Calculated properties

When Pb substituting for Al in AlBN2 (Pmc21) (1 in 8) is calculated with r²SCAN+rVV10, the theoretical max. energy gap near EF is 2.013 eV and the theoretical E_LUMO − E_HOMO is 0.411 eV. When monoclinic tungsten trioxide (#14) is calculated with DFT-r2SCAN, the theoretical max. energy gap near EF is 2.082 eV and the theoretical E_LUMO − E_HOMO is 2.082 eV. Experimentally, WO3 (P21/c) has a band gap of 2.8 eV (n-type). We ran PBE0@PBE on a neutral O vacancy defect (Vac(O)) (site 2 of 6) in Hf2ZrMoO8 (#38) (24 atoms/cell) (remark: doubtful) and found that its theoretical max. energy gap near EF is 2.848 eV. When a neutral N vacancy defect (Vac(N)) (site 2 of 2) in β-silicon nitride (28 atoms/cell) is calculated with mBJ (remark: doubtful), the theoretical max. energy gap near EF is 1.339 eV. In experiments on undoped Si3N4 (amorphous), the band gap is 5.0 eV (stoichiometric). When silicon carbide (#119) (ε_biaxial = +1%, strain plane (001)) is calculated with HSE06+D3(BJ), the theoretical max. energy gap near EF is 2.060 eV and the theoretical E_LUMO − E_HOMO is 2.060 eV. In experiments on unstrained SiC (6H, P63mc), the band gap is 3.03 eV. We ran SCAN on a neutral Se vacancy (site 1 of 2) in Hf3S4Se2 (P3m1) (36-atom cell) (remark: doubtful: the moment doesn't fit the electron count, so bands are partly filled on this k-mesh) and found that its theoretical max. energy gap near EF is 0.358 eV and its theoretical E_LUMO − E_HOMO is 0.000 eV. When WMoS2Te2 (P3m1) is calculated with PBE+D3(BJ), the theoretical max. energy gap near EF is 0.407 eV and the theoretical E_LUMO − E_HOMO is 0.407 eV. When a neutral N vacancy (site 4 of 4) in BAl5N6 (R3) (48-atom cell) is calculated with DFT-r2SCAN, the theoretical max. energy gap near EF is 2.706 eV and the theoretical E_LUMO − E_HOMO is 0.873 eV. We ran DFT-PBE on a C substitutional on N (C(N)) (site 3 of 4) in YScGa4N6 (#8) (x_C = 5.56%) (remark: doubtful) and found that its theoretical max. energy gap near EF is 1.986 eV. When a neutral Si vacancy defect (Vac(Si)) (site 1 of 2) in HfZrSi2O8 (#119) (36 atoms/cell) is calculated with DFT-PBEsol, the theoretical max. energy gap near EF is 3.702 eV and the theoretical E_LUMO − E_HOMO is 0.000 eV. When a neutral Ga vacancy in GaBP2 (R3m) (under +1% of biaxial strain in the (0001) plane ({111} on the underlying cubic axes), 28-atom cell) is calculated with DFT (LDA) (remark: doubtful), the theoretical max. energy gap near EF is 0.350 eV. We ran PBE0@PBE on rutile SnO2 (P42/mnm) and found that its theoretical max. energy gap near EF is 3.557 eV and its theoretical E_LUMO − E_HOMO is 3.557 eV. As measured, SnO2 (P42/mnm) has a band gap of 3.6 eV (tetragonal).